| Crystal | Case | Theory | Remark | Mean F-Si ICOHP for added F bonded to 1 Si [eV] | Mean ICOBI per F–Si bond, added F with 1 Si neighbors |
|---|---|---|---|---|---|
| F-exchanged α-cristobalite SiO2(101) (initially 4.9 single silanols per nm², 1.2 OH per nm² replaced by F) | lateral cell area of 1.63 nm² | r2SCAN+rVV10 | from a provisional projection | -9.05 | 0.67 |